DFT results

At the r2SCAN molecular dynamics level, the N recoil in Si3N4 (beta-Si3N4 lattice, 182 atoms, 0 K, site with 3 Si nearest neighbours and on no triad axis, [-0.03 -0.1 0.13 1] knock-on at 60° to an outgoing bond vector, extrapolating to pass 0.3 Å from a Si site after 3.4 Å, single run at recoil energy 56.3 eV) shows an excess potential energy over the defect-free crystal at t = 2.43 fs of 4.40 eV, an excess potential energy over the defect-free crystal at t = 3.67 fs of 7.31 eV, an excess potential energy over the defect-free crystal at t = 5.37 fs of 11.43 eV, an excess potential energy over the defect-free crystal at t = 7.62 fs of 16.69 eV, an excess potential energy over the defect-free crystal at t = 11.89 fs of 26.51 eV and an excess potential energy over the defect-free crystal at t = 17.38 fs of 21.30 eV.
At the LDA level, polar orthorhombic (Pca21) ZrO2 with Y on 6.25% of the cation sites, Ge on 3.12% of the cation sites and compensating vacancies on 1.56% of the O sites (stress-free, one quasi-random Zr29Y2GeO63 cell, single domain, axis 1 the long one and 3 along the polarization as counted from fluorite) (remark: not checked against measurements) shows a stress-form piezoelectric constant (e31) of -0.74 C/m², a stress-form piezoelectric constant (e32) of -1.52 C/m², a stress-form piezoelectric constant (e15) of -0.01 C/m² and a stress-form piezoelectric constant (e24) of 0.69 C/m².
At the CCSD(T)//ωB97X-D3(BJ) level, the gas-phase dissociative electron attachment e⁻ + AlH2(OEt) → AlH2⁻ + OEt (remark: not checked against measurements; a structure keeps a stray imaginary mode) shows an Eth (thermochemical, 0 K) of 3.90 eV.
At the r2SCAN+rVV10//rev-vdW-DF2 level, the loss of SiCl2 from cyclo[C(CH2CH3)(SiCl2)CHCHCHCH](a) to give EtCp(a) + SiCl2(a) on NiSi2 (Si-terminated (111) surface) (remark: the same calculation in rev-vdW-DF2 missed its lab check) shows an ETS − EIS, with the adsorbed reactant as initial state of 1.62 eV.
According to r2SCAN + T-matrix and Boltzmann transport, Sn substituting for Al in AlAs (BTE-RTA, T = 300 K, q = +1, n_def = 1e20 cm⁻³, carrier-phonon scattering not included) (remark: this method missed its lab check on dopants that give free carriers; the defect's scattering is probably a little low) has a ν at 50% cumulative κL of 2.0 THz and a MFP below which phonons contribute 50% of the lattice thermal conductivity of 140 nm.
According to r²SCAN, a Si dangling bond (backed by three Si) near the interface of ZrO2/SiO2 on Si(001) (0.7 Å into the Si from interface 4, the lower (001) face of Si against SiO2, Fermi level at the VBM of Si, against H2 molecules) (remark: one site in one model; a lower electronic state wasn't relaxed; not checked against measurements) has a defect formation energy with the hydrogen-passivated site as the starting structure, charge +1 of 1.19 eV.
At the r2SCAN+rVV10 level, initially bare α-quartz SiO2(0001), closed by siloxane bridges, after adsorbing 2.8 HBr per nm² (1.44 nm² cell) (remark: a rebuilt layer, which a real surface needn't reach) shows a mean net atomic charge (Bader) before modification, surface O that gains 1 added H neighbours of -1.68 e, a mean QTAIM (Bader) atomic charge of surface O in the modified surface, 1 added H attached of -1.49 e, an average backbond length to Si before the modification for surface O bound to 1 of the added H (intact backbonds only) of 1.622 Å and an avg. O-Si back bond length, modified surface, intact bonds, surface O with 1 added H of 1.610 Å.
According to RPBE, the Hf solute–vacancy exchange jump into a neighboring Cu site of Cu (space group Fm-3m, cubic) (jump vector (0, 0.5, 0.5) in fractional coordinates, jump length 2.53 Å) (remark: not checked against measurements; may depend on the cell's size) has an activation barrier for the jump of 0.26 eV.
At the RPBE level, hydrogen solute at the Σ7 CSL symmetric tilt boundary (321)[-111] in fcc iridium (Γ = 1/0.83 atoms/nm²) (remark: only its sign in r2SCAN was checked against measurements) shows a Rice-Wang ΔW_sep per solute, most favorable free-surface site on either side of the fracture (< 0 embrittling) of -1.05 eV.
At the TASK on r2SCAN geometries level, InP (F-43m) with 6.25% of the P atoms replaced by Se (1.2×10²¹ cm⁻³) (neutral dopant repeated periodically, cell clamped at the dopant-free r2SCAN+rVV10 lattice, SO coupling ignored) (remark: not checked against measurements) shows a Fermi-surface band velocity as a fraction of the undoped band's, corrected for folding by the dopant superlattice of 1.01, a Bloch character of the unfolded band at the Fermi energy of 86 %, a Se character of the band at the Fermi surface of 4.8 % and a wavefunction weight of the undoped band on the replaced atom at kF of 2.9 %.
According to rev-vdW-DF2, CHC-covered Si/Ti-terminated Ti5Si3(0001) (in-plane cell area 1.44 nm²) (remark: not checked against measurements; the program warned about an electronic state) has a mean energy of formation per adsorbate from CH4(g) and H2(g) at 0.7 per nm² of 0.86 eV, a mean energy of formation per adsorbate from CH4(g) and H2(g) at 2.8 per nm² of 1.45 eV, a mean energy of formation per adsorbate from CH4(g) and H2(g) at 3.5 per nm² of 1.78 eV, a mean energy of formation per adsorbate from CH4(g) and H2(g) at 5.6 per nm² of 2.34 eV and a mean energy of formation per adsorbate from CH4(g) and H2(g) at 6.9 per nm² of 2.66 eV.
At the LDA level, Pca2₁ HfO2 with 6.25% Si on the cation sites ((001) film with εxx = εyy = -1% in the film plane, one quasirandom Hf30Si2O64 supercell, monodomain, index 1 for the long axis, index 3 for the polarization direction relative to fluorite) (remark: not checked against measurements) shows a stress-form piezoelectric constant (e33) of -1.61 C/m², a stress-form piezoelectric constant (e31) of -1.92 C/m², a stress-form piezoelectric constant (e32) of -1.90 C/m², a stress-form piezoelectric constant (e15) of -0.32 C/m² and a stress-form piezoelectric constant (e24) of 0.88 C/m².
At the HSE06-D3(BJ)//r2SCAN+rVV10 with a CCSD(T) cluster correction level, the reaction SiH3CH3(g) → SiH3* + CH3* (dissociative adsorption) at two bonded surface atoms (bare Si and bare Si) on Si(110) surface with all other surface sites capped by H (A = 1.25 nm² per surface cell) (remark: r2SCAN+rVV10 missed its lab check on barriers) shows a ΔE‡ (from the adsorbed state) of 1.42 eV, a saddle-point energy relative to the separated reactants of 0.94 eV, an activation energy of the reverse reaction of 3.32 eV and an Ea,overall (largest energy increase from any state to a later one) of 1.42 eV.
According to r2SCAN on HSE06 geometries, a Ga vacancy in β-Ga2O3 (space group C2/m, monoclinic) (charge -2, spin 1/2, on the Ga site with 4 O at a mean 1.84 Å, about Cs symmetry, nucleus: Ga with 6 O at 1.91 to 2.11 Å, 1.98 Å from the atom with the most spin, mean of 2 alike) (remark: the state is in doubt) has a ⁶⁹Ga quadrupolar coupling constant CQ of 11.1 MHz and a Voronoi atomic spin population ρ of -0.008 electrons.
At the optB88-vdW//rev-vdW-DF2 level, CCHCHCHCCH2CH2CO* + O* → CCHCHCHCCHCH2CO* + OH* on Rh(111) (remark: not checked against measurements) shows a surface reaction energy ΔE, each adsorbate in its own cell of 0.27 eV.
At the r2SCAN (VASP) level, Te_P at the (111) intrinsic stacking fault in GaP (space group F-43m, cubic) (in the q = +1 charge state) shows a Bader charge of Te at the site nearest the fault plane of -0.5 e, a d_min(Te–Ga) at the site closest to the fault plane of 2.649 Å, a Te off-site displacement (site nearest the fault plane) of 0.01 Å, a Bader charge of Te far from the fault of -0.5 e, a shortest Te–Ga bond length far from the fault of 2.645 Å and a Te off-site displacement (far from the fault plane) of 0.00 Å.
According to r²SCAN, NiAl (space group Pm-3m) (under a constant hydrostatic pressure of 8 GPa, in shear on (110) along [001], other stresses relaxed, stress and strain counted from the hydrostatic state) (remark: past the first instability in r2SCAN) has a true shear stress at a shear strain of 21% of 21.2 GPa, a true shear stress at a shear strain of 24.5% of 21.6 GPa, a true shear stress at a shear strain of 28% of 21.5 GPa and a true shear stress at a shear strain of 31.5% of 20.6 GPa.
According to r²SCAN, N at a vacancy trap on the Al sublattice of Ru2Al3 (space group I4/mmm, tetragonal) (most stable of the nonequivalent Al vacancy sites, N with 1 Al and 4 Ru neighbors, including vacancy formation, N and Al chemical potentials set by N2 gas and pure Al) (remark: not checked against measurements) has a solution energy E_sol excluding zero-point energy of 2.99 eV and a ZPE-corrected solution energy of 3.00 eV.
At the HSE06-D3(BJ)//r2SCAN+rVV10 level, the reaction O-MoF5* + H2O → O-MoF4(OH)* + HF (co-reactant's ligand exchange; following O-H* + MoF6 → O-MoF5* + HF; the grafted Mo is bonded to one O of the surface) on α-phase Al2O3(0001) surface after hydroxylation, with an areal density of bridging OH of 15.3 nm⁻² (A = 1.37 nm² per surface cell) (remark: not checked against measurements) shows an adsorption energy before reaction (negative if bound) of -0.67 eV, a reaction energy for the lowest-energy site found, between separated reactants and separated products of 0.10 eV and a pre-desorption reaction energy, from separated reactants to adsorbed products of -0.60 eV.
According to r²SCAN, an In atom (bonded to 6 O at 2.06 to 2.28 Å) in amorphous 3:1:2 indium-gallium-zinc oxide (sample 2, generated by quenching, no defect introduced) (remark: such values missed their lab check, which had only other elements; a learned potential made the glass) has a ¹¹⁵In quadrupolar coupling constant C_Q of 186 MHz and a ηQ of 0.70.
According to r2SCAN-D4//ωB97X-D3(BJ), the gas-phase dissociative electron attachment e⁻ + ZrCl2(OMe)2 → ZrCl(OMe)2 + Cl⁻ (remark: not checked against measurements) has an Eth (thermochemical, 0 K) of 1.53 eV.
According to transition-state theory on PBE0-D3(BJ) on r2SCAN+rVV10 geometries, one CO2 molecule in organosilicate glass (SiCOH) with CH3/Si = 2/3 (Si27C18O45H54 model) (remark: not checked against measurements; the glass is a bond-switching model; uncertain by an order of magnitude or more; a real film may be far more permeable; in some cells one of the path's saddles is unconfirmed, so the barrier may be too low, or a lower path may be missing, or what the saddle joins is unconfirmed, or the top is approximate, as no saddle converged) has a log10 of the permeation coefficient in mol/(m·s·Pa) (low-pressure limit, 25 °C, median of 5 cells) of -16.7, a log10 of the permeation coefficient in mol/(m·s·Pa) (low-pressure limit, 200 °C, median of 5 cells) of -16.1 and a log10 of the permeation coefficient in mol/(m·s·Pa) (low-pressure limit, 400 °C, median of 5 cells) of -15.7.
At the r2SCAN+SOC + Boltzmann transport with a constant mean free path level, Nb3Au2 (space group I4/mmm, tetragonal) (r2SCAN-relaxed structure) (remark: the same calculation in r2SCAN missed its lab check) shows a weak-field ordinary Hall coefficient at 295 K with the magnetic field along the a axis of 1.05 ×10⁻¹⁰ m³/C, an ordinary part of the weak-field Hall coefficient at 295 K for H//c (RH < 0 if electron-like) of 1.77 ×10⁻¹⁰ m³/C and an ordinary Hall coefficient R0 in the weak-field limit at 295 K, averaged over directions (negative for electron-like carriers) of 1.29 ×10⁻¹⁰ m³/C.
At the r2SCAN+rVV10 level, polar Pca2₁ ZrO2 containing Gd on 6.25% of cation sites together with compensating O-site vacancies on 1.56% of O sites ((001) growth plane, +2% biaxial strain, disorder represented by a single quasi-random Zr30Gd2O63 supercell) shows a crystal volume per cation-sublattice site of 35.36 Å^3, an average anion off-centering along the polar direction, relative to the fluorite sites of 0.243 Å and a (σxx + σyy)/2 with z along the plane normal, tensile positive of 7.7 GPa.